Computed values

InNbS2 (P-6m2)
functional: r²SCAN+rVV10
hyperbolic window width ΔE: 0.00 eV
metric chroma (C*): 8
lightness L*: 72
a* (+ red, − green): -2
b*: -8
minimum plasma energy over polarizations: 2.09 eV

Na24BeTe7F12 (P-43m)
functional: DFT (r2SCAN)
E_f: -2.12 eV/atom

CoNi3P12 (R-3)
functional: DFT (r2SCAN)
E_f: -0.37 eV/atom

BeTiO3 (Cmcm)
functional: an optimally tuned hybrid (PBE-based)
min. direct gap minus Eg (optimally tuned hybrid DFT): 0.02 eV
short-range HFX fraction αSR (tuned): 24.9 %
mean-square spread of the Wannier orbital chosen for optimal tuning: 1.03 Å²